Calculated properties

double perovskite WNiBa2O6(100) slab, NiWO4-terminated, with O beneath and, on the other side, O-terminated, with 2 Ba beneath / r²SCAN+U / average surface energy of the two slab faces 1.25 J/m² / energy of occupied surface states above the valence band maximum 1.16 eV / mean direction-averaged surface stress (tensile positive) 2.0 N/m
InMgSc6(001) slab (#123), ScIn-terminated, with 2 Sc beneath and, on the other side, terminated by 2 Sc, with ScMg beneath / r²SCAN / average surface energy of the two slab faces 1.20 J/m² / mean direction-averaged surface stress (tensile positive) 0.9 N/m
Pd2RhMg3(100) slab (#123), terminated by 3 Mg, with RhPd2 beneath and, on the other side, RhPd2-terminated, with 3 Mg beneath / r²SCAN / average surface energy of the two slab faces 1.76 J/m² / mean direction-averaged surface stress (tensile positive) 0.7 N/m
VTaO5(100) slab (#14), O-terminated, with V and 2 O beneath and, on the other side, O-terminated, with V and O beneath / r²SCAN / average surface energy of the two slab faces 0.61 J/m² / energy of occupied surface states above the valence band maximum 0.25 eV / mean direction-averaged surface stress (tensile positive) 0.0 N/m
Nb5Ta(001) slab (#65), terminated by 3 Nb, with TaNb2 beneath and, on the other side, TaNb2-terminated, with 3 Nb beneath / r²SCAN / average surface energy of the two slab faces 2.28 J/m² / mean direction-averaged surface stress (tensile positive) 2.7 N/m
Ni3Ge2(101) slab (#51), terminated by a half-occupied layer of Ge, with 2 Ni beneath and, on the other side, terminated by a half-occupied layer of Ge, with Ge and Ni beneath / r²SCAN / average surface energy of the two slab faces 1.71 J/m² / mean direction-averaged surface stress (tensile positive) 1.3 N/m
ZnAl2SeS3 (P1), (001) surface, ending in half a plane of Al over 2 S and, on the other side, ending in half a plane of Al over Se / r²SCAN / average surface energy of the two slab faces 0.87 J/m² / energy of occupied surface states above the valence band maximum 0.55 eV / bulk CBM minus lowest unoccupied surface-state energy 0.60 eV / mean direction-averaged surface stress (tensile positive) -0.4 N/m
AlCu2S3(011) slab (#44), Cu-terminated, with S and Al beneath and, on the other side, S-terminated, with Cu, S and Al beneath / r²SCAN / average surface energy of the two slab faces 0.55 J/m² / mean direction-averaged surface stress (tensile positive) -0.2 N/m
orthorhombic NiSmO3(010) slab, O-terminated, with Ni beneath and, on the other side, SmO-terminated, with O beneath / r²SCAN / average surface energy of the two slab faces 1.87 J/m² / mean direction-averaged surface stress (tensile positive) 2.2 N/m
Ca6InO8 (Fm-3m), (110) surface, ending in 2 O over 4 Ca and, on the other side, ending in Ca2InO4 over 2 O / r²SCAN / average surface energy of the two slab faces 1.41 J/m² / mean direction-averaged surface stress (tensile positive) 0.7 N/m
FeNi4S4(101) slab (#121), Ni-terminated, with S, Ni, S and NiFe beneath and, on the other side, S-terminated, with Ni, S and NiFe beneath / r²SCAN / average surface energy of the two slab faces 0.68 J/m² / mean direction-averaged surface stress (tensile positive) -1.0 N/m
Pt4Ni3(0001) slab (#146), Pt4Ni3-terminated, with Pt4Ni3 beneath / r²SCAN / average surface energy of the two slab faces 1.72 J/m² / mean direction-averaged surface stress (tensile positive) 3.4 N/m
Fe5Ge(0001) slab (#164), Fe-terminated, with Fe and Fe beneath and, on the other side, Ge-terminated, with Fe beneath / r²SCAN / average surface energy of the two slab faces 2.05 J/m² / mean direction-averaged surface stress (tensile positive) 1.8 N/m
Ga3IrSc3Ge2(11-20) slab (#189), Ga-terminated, with 2 Sc beneath and, on the other side, terminated by 2 Ga, with IrGe2 beneath / r²SCAN / average surface energy of the two slab faces 1.23 J/m² / mean direction-averaged surface stress (tensile positive) 1.1 N/m
Al3Rh4Ni(101) slab (#123), terminated by 2 Rh, with 2 Al beneath and, on the other side, NiAl-terminated, with 2 Rh beneath / r²SCAN / average surface energy of the two slab faces 2.65 J/m² / mean direction-averaged surface stress (tensile positive) 2.1 N/m
La2CP (P1), (010) surface, ending in 2 La over CP and, on the other side, ending in P over La / r²SCAN / average surface energy of the two slab faces 0.90 J/m² / mean direction-averaged surface stress (tensile positive) 0.7 N/m
SnCuNi2(111) slab (#225), Cu-terminated, with Ni beneath and, on the other side, Ni-terminated, with Sn beneath / r²SCAN / average surface energy of the two slab faces 1.67 J/m² / mean direction-averaged surface stress (tensile positive) 0.3 N/m
VNbMnSe4(20-1) slab (#8), Se-terminated, with Se and V beneath and, on the other side, Se-terminated, with Se and Nb beneath / r²SCAN / average surface energy of the two slab faces 0.32 J/m² / mean direction-averaged surface stress (tensile positive) 1.0 N/m
CoSi2 (Cmce), (001) surface, ending in 2 Si over Si and, on the other side, ending in Si over 2 Co / r²SCAN / average surface energy of the two slab faces 2.32 J/m² / mean direction-averaged surface stress (tensile positive) 0.7 N/m
Ag2Te3S(001) slab (#9), Te-terminated, with Te and S beneath and, on the other side, Ag-terminated, with AgTe beneath / r²SCAN+rVV10 / average surface energy of the two slab faces 0.46 J/m² / mean direction-averaged surface stress (tensile positive) 0.5 N/m
Cr3CAs(001) slab (#63), CrAs-terminated, with Cr beneath and, on the other side, Cr-terminated, with C beneath / r²SCAN / average surface energy of the two slab faces 1.75 J/m² / mean direction-averaged surface stress (tensile positive) 1.9 N/m
Y2Ir3Al (R-3m), (01-12) surface, ending in Y over 2 Ir and, on the other side, ending in IrAl over Y / r²SCAN / average surface energy of the two slab faces 1.79 J/m² / mean direction-averaged surface stress (tensile positive) 2.4 N/m
Al7Au3Sm(10-11) slab (#167), AuAl-terminated, with Sm beneath and, on the other side, Al-terminated, with Al, AuAl and Al beneath / r²SCAN / average surface energy of the two slab faces 1.38 J/m² / mean direction-averaged surface stress (tensile positive) 0.6 N/m
Zn7CdSe8(210) slab (#216), terminated by Se (out of 3 Se), with Se beneath and, on the other side, terminated by 2 Se (out of 3 Se), with 4 Zn beneath / r²SCAN / average surface energy of the two slab faces 0.70 J/m² / energy of occupied surface states above the valence band maximum 0.97 eV / mean direction-averaged surface stress (tensile positive) 0.0 N/m
Bi6SeO12(10-11) slab (#148), O-terminated, with Se beneath and, on the other side, O-terminated, with Bi beneath / r²SCAN / average surface energy of the two slab faces 0.52 J/m² / mean direction-averaged surface stress (tensile positive) -0.4 N/m
Ca10Bi4O3 (I4/mmm), (101) surface, ending in CaO over Ca, CaO and Ca and, on the other side, ending in Ca over Bi / r²SCAN+rVV10 / average surface energy of the two slab faces 0.56 J/m² / mean direction-averaged surface stress (tensile positive) 1.3 N/m
CuPdLa2(100) slab (#38), LaCu-terminated, with LaPd beneath and, on the other side, LaPd-terminated, with LaCu beneath / r²SCAN / average surface energy of the two slab faces 0.95 J/m² / mean direction-averaged surface stress (tensile positive) 1.0 N/m
LaFeSi2 (Cmcm), (010) surface, ending in half a plane of La over Si / r²SCAN / average surface energy of the two slab faces 1.36 J/m² / mean direction-averaged surface stress (tensile positive) 1.2 N/m
Sc6Se2S(010) slab (#14), Sc-terminated, with S beneath and, on the other side, Se-terminated, with Sc beneath / r²SCAN / average surface energy of the two slab faces 1.27 J/m² / mean direction-averaged surface stress (tensile positive) 1.1 N/m
MnV5O12 (C2), (110) surface, ending in O over V and, on the other side, ending in O over MnO / r²SCAN / average surface energy of the two slab faces 0.54 J/m² / mean direction-averaged surface stress (tensile positive) 1.2 N/m
Ga8FeTb2(100) slab (#123), terminated by 5 Ga, with Tb2FeGa3 beneath and, on the other side, Tb2FeGa3-terminated, with 5 Ga beneath / r²SCAN / average surface energy of the two slab faces 1.06 J/m² / mean direction-averaged surface stress (tensile positive) 1.5 N/m
anti-bixbyite Ca3N2(211) slab, terminated by a half-occupied layer of Ca2N2, with CaN beneath / r²SCAN / average surface energy of the two slab faces 1.09 J/m² / mean direction-averaged surface stress (tensile positive) 0.0 N/m